Calculated properties

Within HSE06@PBE, an atomically thin sheet of aluminum phosphide (AlP) is found to have an electron affinity of 2.64 eV.